DFT results

PBE+D3(BJ) predicts that B on the C site (BC) in alpha-cristobalite-like CO<sub>2</sub> (with 25% boron) has a total magnetization of the cell of 0.948 μ_B and a maximum spin magnetic moment on a single atom of 0.091 μ_B.
GGA-PBEsol predicts that the neutral C self-interstitial (C<sub>i</sub>) in 4H-SiC (32-atom host supercell) (remark: doubtful: the moment doesn't fit the electron count, so bands are partly filled on this k-mesh) has a total magnetization of the cell of 0.818 μ_B and a maximum spin magnetic moment on a single atom of 0.335 μ_B.
GGA-PBE predicts that O on the N site (ON) in Ca<sub>2</sub>NH (P-3m1, trigonal) (site fraction 1/9) (remark: doubtful) has a total magnetization of the cell of 0.334 μ_B and a maximum spin magnetic moment on a single atom of 0.003 μ_B.
GGA-PBEsol gives Pb on the Li site (PbLi) in LiMnF<sub>3</sub> (R-3, rhombohedral) (site fraction 1/8) (remark: doubtful: the cell isn't fully relaxed) a total magnetization of the cell of 1 μ_B and a maximum spin magnetic moment on a single atom of 4.522 μ_B.
r²SCAN predicts that a neutral Zn-on-P antisite (ZnP) in K<sub>4</sub>ZnP<sub>2</sub> (R-3m, rhombohedral) (28-atom host supercell) has a total magnetization of the cell of 1 μ_B and a maximum spin magnetic moment on a single atom of 0.070 μ_B.
GGA-PBEsol predicts that a neutral As monovacancy (VAs) in zinc-blende AlAs (54-atom host supercell) (remark: doubtful: the moment doesn't fit the electron count, so bands are partly filled on this k-mesh) has a total magnetization of the cell of 0.750 μ_B and a maximum spin magnetic moment on a single atom of 0.036 μ_B.
LDA gives a neutral Al vacancy (next to 4 As) in Al4PAs2Sb (P3m1) (32-atom cell) (remark: doubtful: the moment doesn't fit the electron count, so bands are partly filled on this k-mesh) a total magnetization of the cell of 0.790 μ_B and a maximum spin magnetic moment on a single atom of 0.442 μ_B.
GGA-PBE gives Ga substituting for Si (site 4 of 5) in GeSi5N8 (Pm) (20% Ga) a total magnetization of the cell of 0.936 μ_B and a maximum spin magnetic moment on a single atom of 0.310 μ_B.
PBE+D3(BJ) predicts that a neutral In monovacancy (VIn) in InGa<sub>2</sub>AlO<sub>6</sub> (R3, rhombohedral) (40-atom host supercell) has a total magnetization of the cell of 3 μ_B and a maximum spin magnetic moment on a single atom of 0.418 μ_B.
WC predicts that Mn on the Mg site (MnMg) (site 3 of 3) in Mg<sub>5</sub>Se<sub>2</sub>Te<sub>3</sub> (C2/m, monoclinic) (site fraction 1/15) has a total magnetization of the cell of 5 μ_B and a maximum spin magnetic moment on a single atom of 4.554 μ_B.
GGA-PBEsol gives Sb on the Zn site (SbZn) (site 4 of 4) in BeZn<sub>4</sub>SeTe<sub>4</sub> (Cm, monoclinic) (site fraction 1/12) (remark: doubtful: the moment doesn't fit the electron count, so bands are partly filled on this k-mesh) a total magnetization of the cell of 0.540 μ_B and a maximum spin magnetic moment on a single atom of 0.105 μ_B.
revTPSS predicts that the neutral Sb self-interstitial (Sb<sub>i</sub>) in BiSbTe<sub>2</sub> (P3m1, trigonal) (36-atom host supercell) (remark: doubtful) has a total magnetization of the cell of 0.344 μ_B and a maximum spin magnetic moment on a single atom of 0.044 μ_B.
GGA-PBEsol predicts that Ga on the Co site (GaCo) in Co<sub>2</sub>Pd (P-3m1, trigonal) (5.56% Ga doping, in-plane biaxial strain of -1%, (0001) orientation (pseudocubic {111})) has a total magnetization of the cell of 30.28 μ_B and a maximum spin magnetic moment on a single atom of 1.722 μ_B.
GGA-PBE gives La on the Hf site (LaHf) (site 2 of 2) in RuHf<sub>2</sub>NbO<sub>8</sub> (Cmm2, orthorhombic) (site fraction 1/4) a total magnetization of the cell of 3.001 μ_B and a maximum spin magnetic moment on a single atom of 1.268 μ_B.
GGA-PBE predicts that a neutral Be monovacancy (VBe) (site 1 of 2) in Be<sub>2</sub>ZnCdO<sub>4</sub> (Pm, monoclinic) (32-atom host supercell) has a total magnetization of the cell of 2 μ_B and a maximum spin magnetic moment on a single atom of 0.527 μ_B.
GGA-PBEsol gives a neutral Mg monovacancy (VMg) in chalcopyrite MgSiN<sub>2</sub> (32-atom host supercell) a total magnetization of the cell of 2 μ_B and a maximum spin magnetic moment on a single atom of 0.298 μ_B.
GGA-PBE predicts that As on the Te site (AsTe) in rock-salt PbTe (site fraction 1/16) (remark: doubtful: the moment doesn't fit the electron count, so bands are partly filled on this k-mesh) has a total magnetization of the cell of 0.616 μ_B and a maximum spin magnetic moment on a single atom of 0.072 μ_B.
rVV10 gives a neutral Mg monovacancy (VMg) (site 2 of 4) in Mg<sub>6</sub>O<sub>5</sub>S (P2/m, monoclinic) (24-atom host supercell) (remark: doubtful: the moment doesn't fit the electron count, so bands are partly filled on this k-mesh) a total magnetization of the cell of 0.985 μ_B and a maximum spin magnetic moment on a single atom of 0.296 μ_B.
RPBE+D3 predicts that a neutral B vacancy in a sheet of BAs (32-atom cell) (remark: doubtful: the moment doesn't fit the electron count, so bands are partly filled on this k-mesh) has a total magnetization of the cell of 1.958 μ_B and a maximum spin magnetic moment on a single atom of 0.386 μ_B.
BLYP predicts that a neutral Y monovacancy (VY) in beta-Y<sub>2</sub>Si<sub>2</sub>O<sub>7</sub> (33-atom host supercell) has a total magnetization of the cell of 2.997 μ_B and a maximum spin magnetic moment on a single atom of 0.302 μ_B.
PBE+D4 gives As substituting for S (site 5 of 5) in Cd6S5Se (P3m1) (20% As) (remark: doubtful) a total magnetization of the cell of 0.168 μ_B and a maximum spin magnetic moment on a single atom of 0.066 μ_B.
HSEsol gives C on the N site (C<sub>N</sub>) (next to 3 Al) in Al<sub>3</sub>V<sub>3</sub>N<sub>8</sub> (R3, rhombohedral) (with 6.25% carbon) a total magnetization of the cell of 1 μ_B and a maximum spin magnetic moment on a single atom of 0.271 μ_B.
LDA predicts that Ge on the P site (GeP) (site 1 of 2) in Mg<sub>3</sub>P<sub>2</sub> (Ia-3, cubic) (site fraction 1/16) has a total magnetization of the cell of 0.998 μ_B and a maximum spin magnetic moment on a single atom of 0.207 μ_B.
GGA-PBE predicts that a neutral P monovacancy (VP) (site 5 of 5) in In<sub>2</sub>Ga<sub>2</sub>AlP<sub>5</sub> (Cm, monoclinic) (30-atom host supercell) (remark: doubtful) has a total magnetization of the cell of 0.375 μ_B and a maximum spin magnetic moment on a single atom of 0.103 μ_B.
GGA-PBEsol gives a neutral Ca monovacancy (VCa) in CaSrF<sub>4</sub> (R-3m, rhombohedral) (24-atom host supercell) a total magnetization of the cell of 2 μ_B and a maximum spin magnetic moment on a single atom of 0.188 μ_B.
WC gives F on the O site (FO) (site 5 of 6) in CaFe<sub>2</sub>Si<sub>4</sub>O<sub>12</sub> (C2, monoclinic) (site fraction 1/24) (remark: not the ground state) a total magnetization of the cell of 19 μ_B and a maximum spin magnetic moment on a single atom of 4.023 μ_B.
GGA-PBEsol gives a neutral Cu vacancy in CuAlNBr (I212121) (under +1.6% of biaxial strain in the (001) plane (on the ordered crystal's own axes), 32-atom cell) (remark: doubtful: the moment doesn't fit the electron count, so bands are partly filled on this k-mesh) a total magnetization of the cell of 0.558 μ_B and a maximum spin magnetic moment on a single atom of 0.123 μ_B.
GGA-PBE gives N on the O site (NO) (site 1 of 6) in InGa<sub>3</sub>O<sub>6</sub> (Cm, monoclinic) (with 5.56% nitrogen) a total magnetization of the cell of 1 μ_B and a maximum spin magnetic moment on a single atom of 0.298 μ_B.
PBE+D3(BJ) predicts that a neutral W monovacancy (VW) (site 1 of 2) in W<sub>3</sub>MoS<sub>8</sub> (Imm2, orthorhombic) (24-atom host supercell) (remark: doubtful: the moment doesn't fit the electron count, so bands are partly filled on this k-mesh) has a total magnetization of the cell of 1.716 μ_B and a maximum spin magnetic moment on a single atom of 0.286 μ_B.
r²SCAN predicts that a neutral Li interstitial in rock-salt RbBr (Fm-3m) (32-atom cell) (remark: doubtful: the moment doesn't fit the electron count, so bands are partly filled on this k-mesh) has a total magnetization of the cell of 0.719 μ_B and a maximum spin magnetic moment on a single atom of 0.004 μ_B.
GGA-PBEsol predicts that C substituting for N (site 4 of 4) in GaAl5N6 (R3) (16.7% C) has a total magnetization of the cell of 0.991 μ_B and a maximum spin magnetic moment on a single atom of 0.295 μ_B.
WC gives a neutral Li vacancy (13-fold site) in α-LiH2N (I-4) (32-atom cell) a total magnetization of the cell of 1 μ_B and a maximum spin magnetic moment on a single atom of 0.160 μ_B.